Computed values

Neutral O in an interstitial position in Y3Ir2Ga9 [C2/m] (periodic cell with 28 atoms) was studied in HSE12s, where its average DOS within approximately ±0.4 eV of the Fermi level equals 0.211 states/eV per atom.
Within r2SCAN+SOC, SnGe11 [Pm] is found to have an average DOS within approximately ±0.4 eV of the Fermi level of 0.035 states/eV per atom.